First-principles data

formula; system; theory; remark; result
Si–N bond-breaking reaction between H3PO4 and Si(OH)2-NH in the Si3N4 model ring Si(OH)2NH(SiH2NH)2 under aqueous conditions; 3 further explicit waters, etchant at 1 mol/L, associative path; r2SCAN-D4/SMD//B3LYP-D4; this method missed its lab check; "complexation free energy at 25 °C (reactant complex minus separated reactants) 3.4 kJ mol⁻¹; activation free energy from the separated reactants to the first transition state (Si–O bond formation) at 25 °C 25.2 kJ mol⁻¹; free energy of intermediate 1 (adduct) at 25 °C with respect to the separated reactants 2.1 kJ mol⁻¹; ΔG of the second intermediate vs. separated reactants (adduct, 25 °C) 7.5 kJ mol⁻¹; relative Gibbs energy of TS2 (hydrogen transfer, 25 °C, separated reactants as zero) 5.4 kJ mol⁻¹; Gibbs energy ΔG at 25 °C of the third intermediate (an adduct) referenced to infinitely separated reactants 7.9 kJ mol⁻¹"
aqueous reaction of H3PO4 with Si(NH2)3–N(SiH3)2 (a molecular model of silicon nitride) to cleave the Si–N linkage; 3 further explicit waters, etchant at 1 mol/L, associative path; PBE0-D3(BJ)/SMD//B3LYP-D4; this method missed its lab check; "complexation free energy at 25 °C (reactant complex minus separated reactants) -13.9 kJ mol⁻¹; activation free energy from the separated reactants to the first transition state (Si–O bond formation) at 25 °C 6.0 kJ mol⁻¹; free energy of intermediate 1 (adduct) at 25 °C with respect to the separated reactants -26.0 kJ mol⁻¹; ΔG‡ of TS2 (2 H transfers) measured from the separated reactants at 25 °C -18.8 kJ mol⁻¹; ΔG of the second intermediate vs. separated reactants (adduct, 25 °C) -73.5 kJ mol⁻¹; ΔG(TS3, 2 H transfers) vs. separated reactants at 25 °C -40.6 kJ mol⁻¹"
aqueous Si–N bond hydrolysis in the silicon nitride model cluster Si(NHSiH3)2F-NHSiH3 with assistance from H2PO4⁻; 3 further explicit waters, etchant at 1 mol/L, associative path; PBE0-D3(BJ)/SMD//B3LYP-D4; this method missed its lab check; "complexation free energy at 25 °C (reactant complex minus separated reactants) 24.1 kJ mol⁻¹; activation free energy from the separated reactants to the first transition state (Si–O bond formation) at 25 °C 43.4 kJ mol⁻¹; free energy of intermediate 1 (adduct) at 25 °C with respect to the separated reactants 33.5 kJ mol⁻¹; relative Gibbs energy of TS2 (hydrogen transfer, 25 °C, separated reactants as zero) 38.9 kJ mol⁻¹; ΔG of the second intermediate vs. separated reactants (adduct, 25 °C) 38.0 kJ mol⁻¹; ΔG(separated reactants → H-transfer TS3) at 25 °C 39.4 kJ mol⁻¹"
aqueous cleavage of the B-O bond of [B(OH)2F-OSiH3]⁻ (a cluster model of borosilicate glass) by water (helped by H3PO4); 3 further explicit waters, etchant at 1 mol/L, dissociative path; r2SCAN-D4/SMD//B3LYP-D4; this method missed its lab check; "complexation free energy at 25 °C (reactant complex minus separated reactants) -7.3 kJ mol⁻¹; Gibbs energy of the first transition state relative to the separated reactants (B-O breaks, 25 °C) 15.9 kJ/mol; intermediate-state free energy ΔG measured from the separate reactants at 25 °C (bond ruptured, nothing bound in its place) -10.4 kJ mol⁻¹; ΔG‡(TS2) with respect to the separated reactants for B–O bond formation at 25 °C 16.3 kJ mol⁻¹; ΔG of the product complex vs. separated reactants (25 °C) -2.8 kJ mol⁻¹"
aqueous Sn-O scission with OH⁻ as the etching species (Sn(OH)3-OSn(OH)3 cluster for SnO2); no further explicit waters, etchant at 1 mol/L, hydrolysis; ωB97M-V/C-PCM//B3LYP-D4; "this method missed its lab check; includes the metal's uptake of water; the metal may hold too few waters; with so few waters the separated reactants lie too high, so the etchant seems too reactive; forms with a further bridge, which can be much lower, were left out"; "complexation free energy at 25 °C (reactant complex minus separated reactants) -164.6 kJ mol⁻¹; transition-state Gibbs energy with respect to the separated reactants (Sn–O scission, 25 °C) -52.6 kJ mol⁻¹; ΔG of the product complex vs. separated reactants (25 °C) -67.3 kJ mol⁻¹"
aqueous Si-N scission with OH⁻ as the etching species (Si(OH)3-NHCH3 cluster for SiCN); 3 further explicit waters, etchant at 1 mol/L, associative path; PBE0-D3(BJ)/SMD//B3LYP-D4; this method missed its lab check; "complexation free energy at 25 °C (reactant complex minus separated reactants) -6.5 kJ mol⁻¹; G(TS1) − G(separated reactants) for Si–O bond formation with H transfer at 25 °C 46.8 kJ mol⁻¹; free energy of intermediate 1 (adduct) at 25 °C with respect to the separated reactants 29.2 kJ mol⁻¹; relative Gibbs energy of TS2 (hydrogen transfer, 25 °C, separated reactants as zero) 29.6 kJ mol⁻¹; ΔG of the second intermediate vs. separated reactants (adduct, 25 °C) 5.9 kJ mol⁻¹; Gibbs energy ΔG at 25 °C of the third intermediate (an adduct) referenced to infinitely separated reactants -9.5 kJ mol⁻¹"
Si nitride Si-N bond cleavage by H2F3⁻ (Si(OH)3-NH2 cluster, aqueous phase); 3 further explicit waters, etchant at 1 mol/L, associative path; ωB97M-V/SMD//B3LYP-D4; this method missed its lab check; "complexation free energy at 25 °C (reactant complex minus separated reactants) -4.7 kJ mol⁻¹; G(TS1) − G(separated reactants) for Si–F bond formation with H transfer at 25 °C 15.8 kJ mol⁻¹; free energy ΔG of the reaction intermediate referenced to infinitely separated reactants (adduct, 25 °C) -46.2 kJ mol⁻¹; ΔG of TS2 vs. separated reactants (Si–N cleavage, 25 °C) -33.3 kJ mol⁻¹; ΔG of the product complex vs. separated reactants (25 °C) -75.7 kJ mol⁻¹"
aqueous-phase oxidation of InCl2(H2O)-SbH2 (a model cluster for InSb) with H2O2 at the In-Sb bond; 3 further explicit waters, etchant at 1 mol/L, multistep oxidation; ωB97M-V/SMD//B3LYP-D4; "this method missed its lab check; includes the metal's uptake of water; the metal may hold too few waters"; "complexation free energy at 25 °C (reactant complex minus separated reactants) 12.0 kJ mol⁻¹; Gibbs energy of the first intermediate relative to the separated reactants (with the bond whole and no new group other than water on the metal after the oxidant has split, 25 °C) -205.7 kJ/mol; ΔG‡ of TS2 (2 H transfers) measured from the separated reactants at 25 °C -203.5 kJ mol⁻¹; Gibbs energy of the second intermediate relative to the separated reactants (with the bond whole and no new group other than water on the metal after the oxidant has split, 25 °C) -246.0 kJ/mol; ΔG of the product complex vs. separated reactants (25 °C) -283.9 kJ mol⁻¹"
hydrolytic cleavage of the hafnium–oxygen bond of the HfO2 model compound Hf(OH)3-OHf(OH)3 by H3O⁺ in aqueous acid; no further explicit waters, etchant at 1 mol/L, hydrolysis; ωB97M-V/SMD//B3LYP-D4; "this method missed its lab check; includes the metal's uptake of water; the metal may hold too few waters; with so few waters the separated reactants lie too high, so the etchant seems too reactive; forms with a further bridge, which can be much lower, were left out"; "complexation free energy at 25 °C (reactant complex minus separated reactants) -92.6 kJ mol⁻¹; transition-state Gibbs energy with respect to the separated reactants (Hf–O scission, 25 °C) -25.6 kJ mol⁻¹; ΔG of the product complex vs. separated reactants (25 °C) -29.2 kJ mol⁻¹"
HF attack on a GeH2(OH)-SiH3 cluster representing SiGe with Ge–Si bond rupture in aqueous medium; 3 further explicit waters, etchant at 1 mol/L, direct path with no adduct; ωB97M-V/SMD//B3LYP-D4; this method missed its lab check; "complexation free energy at 25 °C (reactant complex minus separated reactants) 17.5 kJ mol⁻¹; free energy of activation for Ge–F bond formation with Ge–Si bond cleavage and 4 hydrogen transfers at 25 °C, measured from the isolated reactants 150.3 kJ mol⁻¹; ΔG of the product complex vs. separated reactants (25 °C) -18.1 kJ mol⁻¹"
HF attack on an Al(OH)2(H2O)-NHAl(OH)2(H2O) cluster representing AlN with Al–N bond rupture in aqueous medium; 3 further explicit waters, etchant at 1 mol/L, a path on which the metal first binds the new group; ωB97M-V/C-PCM//B3LYP-D4; "this method missed its lab check; includes the metal's uptake of water; the metal may hold too few waters; forms with a further bridge, which can be much lower, were left out"; "complexation free energy at 25 °C (reactant complex minus separated reactants) -3.3 kJ mol⁻¹; G(TS1) − G(separated reactants) for Al–F bond formation with H transfer at 25 °C 9.7 kJ mol⁻¹; G_rel of the intermediate after coordination of a new non-water ligand to the metal and before bond cleavage (25 °C, reference: separated reactants) -50.2 kJ mol⁻¹; ΔG of TS2 vs. separated reactants (Al–N cleavage, 25 °C) -10.4 kJ mol⁻¹; ΔG of the product complex vs. separated reactants (25 °C) -84.1 kJ mol⁻¹"
Si(OH)2F–OSiH3 + H2O (aqueous Si–O cleavage assisted by HF, SiO2 cluster model); 3 further explicit waters, etchant at 1 mol/L, associative path; LC-ωPBE-D3(BJ)/SMD//B3LYP-D4; this method missed its lab check; "complexation free energy at 25 °C (reactant complex minus separated reactants) 18.9 kJ mol⁻¹; G(TS1) − G(separated reactants) for Si–O bond formation with H transfer at 25 °C 66.1 kJ mol⁻¹; free energy of intermediate 1 (adduct) at 25 °C with respect to the separated reactants 59.4 kJ mol⁻¹; ΔG of the second intermediate vs. separated reactants (adduct, 25 °C) 57.9 kJ mol⁻¹; ΔG‡ for Si-O bond cleavage via TS3 measured from the separated reactants at 25 °C 62.2 kJ mol⁻¹; ΔG of the product complex vs. separated reactants (25 °C) 31.8 kJ mol⁻¹"
H2O2-mediated cleavage of the Ti–N bond in aqueous solution (O–O bond preserved, oxidised titanium nitride surface modelled as a Ti(OH)3-NHTi(OH)3 cluster); 3 further explicit waters, etchant at 1 mol/L, a path on which the metal first binds the new group; LC-ωPBE-D3(BJ)/SMD//B3LYP-D4; "this method missed its lab check; includes the metal's uptake of water; the metal may hold too few waters; forms with a further bridge, which can be much lower, were left out"; "complexation free energy at 25 °C (reactant complex minus separated reactants) -7.1 kJ mol⁻¹; activation free energy from the separated reactants to the first transition state (Ti–O bond formation) at 25 °C 4.2 kJ mol⁻¹; ΔG for forming the first intermediate, with the bond unbroken and a new non-water ligand on the metal, from the separate reactants at 25 °C -7.5 kJ mol⁻¹; relative Gibbs energy of TS2 (hydrogen transfer, 25 °C, separated reactants as zero) 10.3 kJ mol⁻¹; relative free energy of the bond-intact second intermediate bearing a new non-aqua ligand on the metal (25 °C, sum of isolated reactants set to zero) -8.4 kJ mol⁻¹; relative Gibbs energy of IM3 (bond unbroken, new non-aqua ligand on the metal center, separated reactants = 0, 25 °C) -56.5 kJ mol⁻¹"
HCl attack on a MoO2(OH)-OMoO2OH cluster representing MoO3 with Mo–O bond rupture in aqueous medium; 3 further explicit waters, etchant at 1 mol/L, its parts already together, a path on which the metal first binds the new group; r2SCAN-D4/SMD//B3LYP-D4; "this method missed its lab check; includes the metal's uptake of water; the metal may hold too few waters; forms with a further bridge, which can be much lower, were left out"; "complexation free energy at 25 °C (reactant complex minus separated reactants) -7.9 kJ mol⁻¹; activation free energy from the separated reactants to the first transition state (Mo–Cl bond formation) at 25 °C 12.0 kJ mol⁻¹; ΔG for forming the first intermediate, with the bond unbroken and a new non-water ligand on the metal, from the separate reactants at 25 °C -14.4 kJ mol⁻¹; relative Gibbs energy of TS2 (hydrogen transfer, 25 °C, separated reactants as zero) 17.3 kJ mol⁻¹; relative free energy of the bond-intact second intermediate bearing a new non-aqua ligand on the metal (25 °C, sum of isolated reactants set to zero) 23.3 kJ mol⁻¹; ΔG‡ for Mo-O bond cleavage via TS3 measured from the separated reactants at 25 °C 66.1 kJ mol⁻¹"
aqueous cleavage of the Si-O bond of Si(OH)2-O in the ring Si(OH)2O(SiH2O)2 (a cluster model of strained SiO2) by water (helped by H3PO4); 3 further explicit waters, etchant at 1 mol/L, associative path; r2SCAN-D4/SMD//B3LYP-D4; this method missed its lab check; "complexation free energy at 25 °C (reactant complex minus separated reactants) 19.0 kJ mol⁻¹; activation free energy from the separated reactants to the first transition state (Si–O bond formation) at 25 °C 67.7 kJ mol⁻¹; free energy of intermediate 1 (adduct) at 25 °C with respect to the separated reactants 53.2 kJ mol⁻¹; ΔG of the second intermediate vs. separated reactants (adduct, 25 °C) 55.8 kJ mol⁻¹; G(TS3, Si-O breaking + H transfer) − G(separated reactants) at 25 °C 64.2 kJ mol⁻¹; ΔG of the product complex vs. separated reactants (25 °C) 3.8 kJ mol⁻¹"
water attack on a SiF3-CH(SiH3)2 cluster representing SiC or SiCO with Si–C bond rupture in aqueous medium; 3 further explicit waters, in pure water, associative path; PBE0-D3(BJ)/SMD//B3LYP-D4; this method missed its lab check; "complexation free energy at 25 °C (reactant complex minus separated reactants) 21.9 kJ mol⁻¹; Gibbs energy of the first transition state relative to the separated reactants (2 Si-O bonds form, 25 °C) 77.2 kJ/mol; free energy ΔG of the reaction intermediate referenced to infinitely separated reactants (adduct, 25 °C) 46.9 kJ mol⁻¹; G_rel(TS2) at 25 °C (Si–C bond rupture and H transfer, separated reactants = 0) 142.5 kJ mol⁻¹; ΔG of the product complex vs. separated reactants (25 °C) -46.5 kJ mol⁻¹"
aqueous oxidation of the Si-H bond of Si(SiH3)(CH3)(OH)-H (a cluster model of silicon with carbon) by H2O2; 3 further explicit waters, etchant at 1 mol/L, multistep oxidation; r2SCAN-D4/SMD//B3LYP-D4; this method missed its lab check; "complexation free energy at 25 °C (reactant complex minus separated reactants) 17.8 kJ mol⁻¹; free energy ΔG of the reaction intermediate referenced to infinitely separated reactants (adduct, 25 °C) 76.7 kJ mol⁻¹; ΔG(25 °C) for separated reactants → TS2 (Si–H and O–O cleavage with H–O formation and H transfer) 81.4 kJ mol⁻¹; ΔG of the product complex vs. separated reactants (25 °C) -429.1 kJ mol⁻¹"
the aqueous cleavage of the Si-Si bond of SiH-Si under the dimer of a nine-atom cage cut from Si(100) and capped with H (a cluster model of silicon) by HF; 3 further explicit waters, etchant at 1 mol/L, direct path with no adduct; PBE0-D3(BJ)/SMD//B3LYP-D4; this method missed its lab check; "complexation free energy at 25 °C (reactant complex minus separated reactants) 25.6 kJ mol⁻¹; ΔG of the intermediate vs. separated reactants (bond broken, new group bound to the center, 25 °C) 115.1 kJ mol⁻¹; ΔG‡ of TS2 (2 H transfers) measured from the separated reactants at 25 °C 114.9 kJ mol⁻¹; ΔG of the product complex vs. separated reactants (25 °C) -7.4 kJ mol⁻¹"
Sn-O bond breaking by H2O2(aq), without O-O scission, in SnO2 modeled as a Sn(OH)3-OSn(OH)3 cluster; 3 further explicit waters, etchant at 1 mol/L, a path on which the metal first binds the new group; r2SCAN-D4/SMD//B3LYP-D4; "this method missed its lab check; includes the metal's uptake of water; the metal may hold too few waters; forms with a further bridge, which can be much lower, were left out"; "complexation free energy at 25 °C (reactant complex minus separated reactants) -88.7 kJ mol⁻¹; activation free energy from the separated reactants to the first transition state (Sn–O bond formation) at 25 °C -48.7 kJ mol⁻¹; ΔG for forming the first intermediate, with the bond unbroken and a new non-water ligand on the metal, from the separate reactants at 25 °C -92.6 kJ mol⁻¹; relative Gibbs energy of TS2 (hydrogen transfer, 25 °C, separated reactants as zero) -70.7 kJ mol⁻¹; relative free energy of the bond-intact second intermediate bearing a new non-aqua ligand on the metal (25 °C, sum of isolated reactants set to zero) -82.9 kJ mol⁻¹; ΔG‡ for Sn-O bond cleavage via TS3 measured from the separated reactants at 25 °C -43.7 kJ mol⁻¹"
aqueous cleavage of the Sn-O bond of Sn(OH)3-OSn(OH)3 (a cluster model of SnO2) by oxalic acid; 3 further explicit waters, etchant at 1 mol/L, a path on which the metal first binds the new group; PBE0-D3(BJ)/SMD//B3LYP-D4; "this method missed its lab check; includes the metal's uptake of water; the metal may hold too few waters; forms with a further bridge, which can be much lower, were left out"; "complexation free energy at 25 °C (reactant complex minus separated reactants) -38.9 kJ mol⁻¹; G(TS1) − G(separated reactants) for Sn–O bond formation with H transfer at 25 °C -15.6 kJ mol⁻¹; ΔG for forming the first intermediate, with the bond unbroken and a new non-water ligand on the metal, from the separate reactants at 25 °C -67.0 kJ mol⁻¹; relative Gibbs energy of TS2 (hydrogen transfer, 25 °C, separated reactants as zero) -59.7 kJ mol⁻¹; relative free energy of the bond-intact second intermediate bearing a new non-aqua ligand on the metal (25 °C, sum of isolated reactants set to zero) -58.9 kJ mol⁻¹; ΔG‡ for Sn-O bond formation via TS3 measured from the separated reactants at 25 °C -54.1 kJ mol⁻¹"
Si–Ge bond-breaking step for Si(OSiH3)2(GeH3)-GeH3 + OH⁻ in aqueous solution (cluster model of the SiGe underlying the native oxide); 3 further explicit waters, etchant at 1 mol/L, associative path; ωB97M-V/SMD//B3LYP-D4; this method missed its lab check; "complexation free energy at 25 °C (reactant complex minus separated reactants) 35.5 kJ mol⁻¹; G(TS1) − G(separated reactants) for Si–O bond formation with H transfer at 25 °C 36.3 kJ mol⁻¹; free energy of intermediate 1 (adduct) at 25 °C with respect to the separated reactants -5.9 kJ mol⁻¹; Gibbs free energy of the second intermediate (bond cleaved, new group on the central atom) relative to the separated reactants at 25 °C -42.0 kJ mol⁻¹; ΔG(separated reactants → H-transfer TS3) at 25 °C -30.1 kJ mol⁻¹; ΔG of the product complex vs. separated reactants (25 °C) -119.8 kJ mol⁻¹"
aqueous reaction of H3PO4 with BF2-OSi(OH)3 (a model cluster for borosilicate glass) that breaks the B–O bond; 3 further explicit waters, etchant at 1 mol/L, associative path; ωB97M-V/C-PCM//B3LYP-D4; this method missed its lab check; "complexation free energy at 25 °C (reactant complex minus separated reactants) 7.8 kJ mol⁻¹; free energy of intermediate 1 (adduct) at 25 °C with respect to the separated reactants -27.9 kJ mol⁻¹; ΔG of the second intermediate vs. separated reactants (adduct, 25 °C) -15.6 kJ mol⁻¹; ΔG of the product complex vs. separated reactants (25 °C) -24.6 kJ mol⁻¹"
the aqueous cleavage of the Si-O bond of Si(CH3)(OH)2-OSiH3 (a cluster model of a low-k organosilicate) by water (helped by ethylenediamine); 3 further explicit waters, etchant at 1 mol/L, associative path; ωB97M-V/SMD//B3LYP-D4; this method missed its lab check; "complexation free energy at 25 °C (reactant complex minus separated reactants) 3.6 kJ mol⁻¹; free energy of TS1 with respect to the isolated reactants at 25 °C (Si–O formation with 2 H transfers) 54.7 kJ mol⁻¹; free energy ΔG of the reaction intermediate referenced to infinitely separated reactants (adduct, 25 °C) 44.9 kJ mol⁻¹; ΔG of TS2 vs. separated reactants (Si–O cleavage, 25 °C) 61.2 kJ mol⁻¹; ΔG of the product complex vs. separated reactants (25 °C) 12.4 kJ mol⁻¹"
aqueous oxidation of the Ge-Ge bond of GeH3-GeH3 (a cluster model of germanium) by H2O2; 3 further explicit waters, etchant at 1 mol/L, one-step oxidation; ωB97M-V/C-PCM//B3LYP-D4; this method missed its lab check; "complexation free energy at 25 °C (reactant complex minus separated reactants) 39.1 kJ mol⁻¹; ΔG of the product complex vs. separated reactants (25 °C) -318.8 kJ mol⁻¹"
the aqueous cleavage of the Ge-H bond of GeH(GeH3)2-H (a cluster model of germanium) by F⁻; 1 further explicit water, etchant at 1 mol/L, direct path with no adduct; ωB97M-V/C-PCM//B3LYP-D4; "this method missed its lab check; with so few waters the separated reactants lie too high, so the etchant seems too reactive"; "complexation free energy at 25 °C (reactant complex minus separated reactants) 32.3 kJ mol⁻¹; Gibbs free energy of activation for Ge–F bond formation, Ge–H bond cleavage and H transfer at 25 °C relative to the separated reactants 162.4 kJ mol⁻¹; ΔG of the product complex vs. separated reactants (25 °C) 25.5 kJ mol⁻¹"
aqueous Sn-O scission with HF2⁻ as the etching species (Sn(OH)3-OSn(OH)3 cluster for SnO2); 3 further explicit waters, etchant at 1 mol/L, a path on which the metal first binds the new group; LC-ωPBE-D3(BJ)/SMD//B3LYP-D4; "this method missed its lab check; includes the metal's uptake of water; the metal may hold too few waters; forms with a further bridge, which can be much lower, were left out"; "complexation free energy at 25 °C (reactant complex minus separated reactants) -44.8 kJ mol⁻¹; G(TS1) − G(separated reactants) for Sn–F bond formation with H transfer at 25 °C -32.6 kJ mol⁻¹; ΔG for forming the first intermediate, with the bond unbroken and a new non-water ligand on the metal, from the separate reactants at 25 °C -81.9 kJ mol⁻¹; Gibbs free energy of TS2 (Sn–F bond formation with H transfer) relative to the separated reactants at 25 °C -46.2 kJ mol⁻¹; relative free energy of the bond-intact second intermediate bearing a new non-aqua ligand on the metal (25 °C, sum of isolated reactants set to zero) -113.6 kJ mol⁻¹; ΔG‡ for Sn-O bond cleavage via TS3 measured from the separated reactants at 25 °C -69.1 kJ mol⁻¹"
breaking of the Ge-O bond in a cluster model of SiGe, GeH2(SiH3)-OH, on reaction with F⁻ in the aqueous phase; 3 further explicit waters, etchant at 1 mol/L, associative path; LC-ωPBE-D3(BJ)/SMD//B3LYP-D4; this method missed its lab check; "complexation free energy at 25 °C (reactant complex minus separated reactants) 30.1 kJ mol⁻¹; free energy of intermediate 1 (adduct) at 25 °C with respect to the separated reactants 50.9 kJ mol⁻¹; relative Gibbs energy of TS2 (hydrogen transfer, 25 °C, separated reactants as zero) 73.0 kJ mol⁻¹; ΔG of the second intermediate vs. separated reactants (adduct, 25 °C) 72.4 kJ mol⁻¹; ΔG of the product complex vs. separated reactants (25 °C) 51.4 kJ mol⁻¹"
aqueous cleavage of the Ga-O bond of Ga(OH)2(H2O)-OSn(OH)3 (a cluster model of an oxide of In, Ga, Zn or Sn, such as IGZO or ITO) by H2O2 (keeping its O-O bond); 3 further explicit waters, etchant at 1 mol/L, a path on which the metal first binds the new group; PBE0-D3(BJ)/SMD//B3LYP-D4; "this method missed its lab check; includes the metal's uptake of water; the metal may hold too few waters; forms with a further bridge, which can be much lower, were left out"; "complexation free energy at 25 °C (reactant complex minus separated reactants) -46.6 kJ mol⁻¹; G(TS1) − G(separated reactants) for Ga–O bond formation with H transfer at 25 °C -3.4 kJ mol⁻¹; G_rel of the intermediate after coordination of a new non-water ligand to the metal and before bond cleavage (25 °C, reference: separated reactants) -52.4 kJ mol⁻¹; ΔG of TS2 vs. separated reactants (Ga–O cleavage, 25 °C) 4.7 kJ mol⁻¹; ΔG of the product complex vs. separated reactants (25 °C) -25.9 kJ mol⁻¹"
Si(SiH3)3-H + CH3COOOH reaction (Si-H oxidation in water, cluster model of Si); 3 further explicit waters, etchant at 1 mol/L, one-step oxidation; ωB97M-V/C-PCM//B3LYP-D4; this method missed its lab check; "complexation free energy at 25 °C (reactant complex minus separated reactants) 33.0 kJ mol⁻¹; ΔG of the product complex vs. separated reactants (25 °C) -374.9 kJ mol⁻¹"
aqueous cleavage of the Si-Cl bond of Si(OSiH3)3-Cl (a cluster model of SiO2 with leftover Cl) by F⁻; 3 further explicit waters, etchant at 1 mol/L, associative path; ωB97M-V/SMD//B3LYP-D4; this method missed its lab check; "complexation free energy at 25 °C (reactant complex minus separated reactants) 43.4 kJ mol⁻¹; free energy ΔG of the reaction intermediate referenced to infinitely separated reactants (adduct, 25 °C) -3.9 kJ mol⁻¹; ΔG of TS2 vs. separated reactants (Si–Cl cleavage, 25 °C) 6.8 kJ mol⁻¹; ΔG of the product complex vs. separated reactants (25 °C) -49.9 kJ mol⁻¹"
HF attack on a Ga(OH)2(H2O)-OGa(OH)2(H2O) cluster representing Ga2O3 with Ga–O bond rupture in aqueous medium; 3 further explicit waters, etchant at 1 mol/L, a path on which the metal first binds the new group; LC-ωPBE-D3(BJ)/SMD//B3LYP-D4; "this method missed its lab check; includes the metal's uptake of water; the metal may hold too few waters; forms with a further bridge, which can be much lower, were left out"; "complexation free energy at 25 °C (reactant complex minus separated reactants) -7.3 kJ mol⁻¹; activation free energy from the separated reactants to the first transition state (Ga–F bond formation) at 25 °C 24.5 kJ mol⁻¹; G_rel of the intermediate after coordination of a new non-water ligand to the metal and before bond cleavage (25 °C, reference: separated reactants) -22.3 kJ mol⁻¹; ΔG of TS2 vs. separated reactants (Ga–O cleavage, 25 °C) 12.9 kJ mol⁻¹; ΔG of the product complex vs. separated reactants (25 °C) -12.4 kJ mol⁻¹"
Ge-O bond breaking by H2O2(aq), without O-O scission, in GeO2 modeled as a Ge(OH)2F-OGe(OH)3 cluster; 3 further explicit waters, etchant at 1 mol/L, associative path; LC-ωPBE-D3(BJ)/SMD//B3LYP-D4; this method missed its lab check; "complexation free energy at 25 °C (reactant complex minus separated reactants) 16.5 kJ mol⁻¹; G(TS1) − G(separated reactants) for Ge–O bond formation with H transfer at 25 °C 30.8 kJ mol⁻¹; free energy of intermediate 1 (adduct) at 25 °C with respect to the separated reactants 28.4 kJ mol⁻¹; relative Gibbs energy of TS2 (hydrogen transfer, 25 °C, separated reactants as zero) 35.3 kJ mol⁻¹; ΔG of the second intermediate vs. separated reactants (adduct, 25 °C) 36.7 kJ mol⁻¹; ΔG‡ for Ge-O bond cleavage via TS3 measured from the separated reactants at 25 °C 46.2 kJ mol⁻¹"